{"compound": "m-HfO2", "system": "tin–scandium defect pair (Sn_Hf–Sc_Hf), charge 0, spin 1/2, about C1 symmetry, nucleus: Sc with 7 O at 2.05 to 2.34 Å, part of the defect, 2.19 Å from the atom with the most spin", "method": "r2SCAN on HSE06 geometries", "remark": "not checked against measurements", "scandium-45 quadrupole coupling constant (QCC) [MHz]": -15.5}